Computed values

With MACE-MPA-0 (machine-learned potential), we obtain for Ca$_2$GdO$_3$ (P$\bar{3}$m1) (remark: not the ground state) a lowest optical phonon frequency at Γ (imaginary shown as negative) of 92.96 cm-1. Calculations on LiRuF$_6$ (P312) (+1.2% biaxial strain in the (0001) plane) with DD-RSH-CAM yield a largest local magnetic moment (spin contribution) of 2.109 μB. Calculations on KRhSe$_2$ (P$\bar{3}$m1) with PBEsol yield a hole effective mass (harmonic mean over directions) of 1.293 m₀, a G$_{Hill}$ of 30.92 GPa, a Young's modulus (Voigt–Reuss–Hill average) of 78.87 GPa, a C$_{11}$ of 114.9 GPa and a C$_{12}$ of 42.82 GPa. Calculations on TaPd (P4/nmm) with HSE06 yield a V/N of 16.3 Å^3/atom. With r²SCAN, we obtain for NiCd3O4 (Pmmm) (remark: doubtful: the gap is so narrow that the bands may be inverted) a hole effective mass (harmonic mean over directions) of 0.797 m₀. Calculations on YAgS$_2$ (P3m1) with r²SCAN yield an enthalpy of formation of -1.57 eV per atom. With r²SCAN, we obtain for ZnS (P4$_2$/mnm) a static relative permittivity of 8.2. Experimentally, ZnS (cubic, F-43m) has a static permittivity of 8.2 (single crystal, free (constant stress)). With r²SCAN, we obtain for PtSn (P2$_1$3) (on the lattice of RhSn) an average nearest-neighbor distance ⟨d$_{NN}$⟩ of 2.648 Å and a ⟨d⟩ from the Pt site to its 13 NNs of 2.990 Å. Calculations on CuPtSb (F$\bar{4}$3m) with HSE06 yield an enthalpy of formation of -0.34 eV per atom. With PET-OMat-S (machine-learned potential), we obtain for NbNi$_5$ (P$\bar{6}$2m) (remark: without LO-TO splitting) a maximum zone-center phonon frequency (no LO-TO splitting) of 286 cm-1. Calculations on CrAu5 (Cmmm) with LDA (remark: doubtful: it includes the strain energy of another functional's geometry) yield an enthalpy of formation of 0.14 eV per atom. With HSE06, we obtain for ScInW2O8 (P-3m1) a V/N of 18.7 Å^3/atom. Calculations on Cu3TaS2Te2 (Cmm2) (at 6 GPa) with mTASK yield a calculated minimum vertical band gap of 1.864 eV. With rSCAN, we obtain for ThCr2Si2-type BaRh$_2$As$_2$ (I4/mmm) an enthalpy of formation of -0.92 eV per atom. With WC, we obtain for La3Sb2Se (P-3m1) an enthalpy of formation of -1.54 eV per atom. With HSE06+BSE, we obtain for RbBrF$_2$ (P6$_3$/mmc) (+2.25% shear strain between [0001] and [1-100]) an E$_B$ of the lowest-lying direct exciton of 3.683 eV and an E$_X$ (lowest bright state) of 3.071 eV. With LDA (VWN), we obtain for WRhPt (Imm2) a density of states N(E) averaged over approximately E$_F$ ± 0.2 eV of 0.602 states/eV per atom and an avg. Fermi velocity v$_F$ of 5.634 10⁵ m/s. Calculations on BSe (P-3m1) (on the lattice of BS) with G0W0+BSE yield a real part of the complex refractive index at 589 nm with excitonic effects of 2.830. Calculations on Sr$_2$Pt$_3$Zn (R$\bar{3}$m) with AM05 yield a V/N of 19.4 Å^3/atom. Calculations on Fe$_3$Cu$_4$Ga (P4/mmm) (on the lattice of Fe3Co4Ga) with SevenNet-0 (machine-learned potential) yield a lowest optical phonon frequency at Γ (imaginary shown as negative) of -131.5 cm-1. Calculations on CuScTe2 (I-42d) with HISS yield a calculated minimum vertical band gap of 2.321 eV. With optPBE-vdW, we obtain for Sc$_4$GeSe$_2$S (P2/m) a density of states N(E) averaged over approximately E$_F$ ± 0.2 eV of 0.441 states/eV per atom. With r²SCAN+D3(BJ), we obtain for lithium niobate-type ZnGeO$_3$ (+1.8% shear strain between [1-100] and [11-20]) a calculated band gap E$_g$ of 2.43 eV. With r²SCAN+D3(BJ), we obtain for ordered Al$_{0.5}$Ga$_{0.5}$Se$_2$ (P1) a mass per unit volume of 4.421 g/cm³, an average nearest-neighbor distance ⟨d$_{NN}$⟩ of 2.364 Å, an average distance between Ga and its 4 nearest neighbours of 2.437 Å and an average distance between Al and its 4 nearest neighbours of 2.418 Å. Calculations on ordered Sn$_{0.8}$Ge$_{0.2}$Te (I4) (+3.38% shear strain between [100] and [001]) with PBEsol yield a lowest optical phonon frequency at Γ (imaginary shown as negative) of 35.91 cm-1. Calculations on NiIn$_2$ (Fm$\bar{3}$m) with PBEsol yield an elastic Debye temperature θ$_D$ of 270.9 K. With r²SCAN+rVV10, we obtain for ReMn2Ga (Fm-3m) (remark: doubtful: the cells may be in different spin or electronic states, so their differences needn't come from the stated change) an enthalpy of formation of 0.08 eV per atom. Calculations on NbAu (P2$_1$/m) with r²SCAN+SOC yield a calculated band gap E$_g$ of 0.00 eV. With HSE06, we obtain for TaSn$_3$S$_5$Se$_3$ (Pm) a density of states N(E) averaged over approximately E$_F$ ± 0.4 eV of 0.134 states/eV per atom. Calculations on Zr$_4$InC$_2$Se (P$\bar{6}$m2) with r²SCAN+rVV10 (remark: doubtful: it includes the strain energy of another functional's geometry) yield an enthalpy of formation of -1.16 eV per atom. With HSE06, we obtain for InB3N2Sb2 (P-4m2) (remark: without LO-TO splitting) a maximum zone-center phonon frequency (no LO-TO splitting) of 734 cm-1. Calculations on Ca$_2$MgPd$_2$ (C2/m) with r²SCAN yield a density of states N(E) averaged over approximately E$_F$ ± 0.4 eV of 0.403 states/eV per atom.